W2MoTe2SSe3, ultrathin sheet by r²SCAN (remark: doubtful) -> E_vac − E_VBM 5.15 eV
Na2HgO2 (I4/mmm), (110) surface, 7.4 Å film by HSE06@PBE -> E_vac − E_VBM 6.15 eV
(0001)-oriented alpha-quartz SiO2 surface, film thickness 7.4 Å by HSE06@PBE -> E_vac − E_VBM 9.85 eV [measured: SiO2 (amorphous): ionisation energy = 9.4 eV]
Bi2Sb2SeTe5 (Cm), (010) surface, 4.3 Å film by GGA-PBEsol -> E_vac − E_VBM 4.80 eV
(10-10)-oriented ordered ZnS0.5Se0.5 surface (P6_3mc), film thickness 16.8 Å by PBE0@PBE -> E_vac − E_VBM 6.62 eV
(100)-oriented Sc2Se2Te surface (I-4m2), film thickness 8.2 Å by GGA-PBEsol -> E_vac − E_VBM 5.44 eV
Ga2TeSe (R3m), sheet, 1 layer by r2SCAN+D4 (remark: doubtful) -> E_vac − E_VBM 5.31 eV
(11-20)-oriented ordered Mg0.25Zn0.75O surface (P3m1), film thickness 4.9 Å by HSE06@PBE -> E_vac − E_VBM 7.31 eV
(11-20)-oriented GaBN2 surface (P3m1), film thickness 4.3 Å by r²SCAN -> E_vac − E_VBM 5.38 eV
(11-20)-oriented ordered Sn0.25Si0.75 surface (P3m1), hydrogen-terminated film, 4.1 Å thick by HSE06 -> E_vac − E_VBM 5.95 eV
Cd5S4Se (Imm2), (100) surface, 6.2 Å film by r²SCAN -> E_vac − E_VBM 6.04 eV
TiO2(B) (C2/m), (100) surface, 5.9 Å film by HSE06 -> E_vac − E_VBM 8.93 eV [measured: TiO2 (anatase, I41/amd): ionisation energy = 7.3 eV (valence band maximum relative to vacuum)]
AlN, ultrathin sheet by HSE06 -> E_vac − E_VBM 6.05 eV
GaN, (110)-oriented film, with a thickness of about 10 Å by GGA-PBEsol -> E_vac − E_VBM 5.84 eV
CsTlClBr (P4mm), (110) surface, 6.9 Å film by GGA-PBE -> E_vac − E_VBM 5.21 eV
(11-20)-oriented InGaNAs surface (R3m), film thickness 7.2 Å by LDA -> E_vac − E_VBM 4.79 eV
Bi5SbTe9 (Cm), sheet, 1 layer by PBE+D3(BJ) -> E_vac − E_VBM 5.22 eV
GaTeCl (Pnnm), ultrathin sheet, 2 ML by r2SCAN+D3(BJ) -> E_vac − E_VBM 6.81 eV
Sb2STe2 (R3m), sheet, 2 layers by PBE+D3 (remark: doubtful) -> E_vac − E_VBM 4.24 eV
(001)-oriented PbI2 surface (P4_2/mnm), film thickness 7.1 Å by GGA-PBE -> E_vac − E_VBM 5.69 eV
(11-20)-oriented Ga3NAs2 surface (P3m1), film thickness 5.6 Å by GGA-PBEsol -> E_vac − E_VBM 5.08 eV
(11-20)-oriented MgCd2SeTe2 surface (P3m1), film thickness 8.9 Å by revTPSS -> E_vac − E_VBM 5.59 eV
TeO2 (P43212), (001) surface, 7.4 Å film by GGA-PBEsol -> E_vac − E_VBM 6.23 eV
(11-20)-oriented Tl2TiF6 surface (P-3m1), film thickness 11.8 Å by r²SCAN -> E_vac − E_VBM 7.98 eV